Simulation summary

crystal	space group	case	theory	remark	result
monoclinic NbW₂AgAl₅	C2	-1% isotropic strain within the (100) plane	DFT (PBEsol)	doubtful: it relaxed to a cell whose proportions differ from the given one's by over 8%	volume 16 Å³ per atom
tetragonal MnCo₂PdNi₄	P4̄m2	-	optPBE-vdW	-	calculated band gap 0.0 eV
tetragonal SnTe₃	P4/nmm	initial space group P4/nmm	vdW-DF-cx	-	energy of formation -0.1 eV per atom
C6H5BrN2	P-1	at 1 GPa	r²SCAN+D3(BJ)	doubtful	mean electron mass 2.70 electron masses
orthorhombic AuZn₅	Cmmm	-	AM05	-	volume 14 Å³ per atom
trigonal Ti₃Sn₂S₃Se₇	P3m1	-	rev-vdW-DF2	-	volume 23 Å³ per atom
tetragonal WFe₂Pt	I4̄m2	-	DFT (r2SCAN)	doubtful	orbital moment of the most magnetic element 0.085 μB
rhombohedral MgGa₂O₄	R3m	-	DD-RSH-CAM	-	calculated band gap 5.9 eV